Formula, Space group, System, Functional, Mean in-plane normal stress in the tension-positive convention [GPa]
triclinic C6H14P4O4Te2, #2, +2.4% biaxial strain in the (001) plane, PET-MAD-S 1.6+D3(BJ) (machine-learned potential), 0.363